According to HSE06 ΔSCF, an O atom (bonded to 2 Si at 1.61 to 1.62 Å with an angle of 142°; 2.9 Å from the defect's centre; 2.4 Å into the amorphous SiO2 from the interface) at an O vacancy with added Cl (charge +1; 0.4 Å into the amorphous SiO2 from the interface) in a stack of amorphous SiO2 on an amorphous InGaZnO4 substrate (structural model 2) (remark: atoms' shifts narrowly missed their lab check; one small model of the interface; includes a wider rearrangement of the stack) has a core-level O 1s binding-energy shift (relative to the same atom without the defect) of -0.51 eV.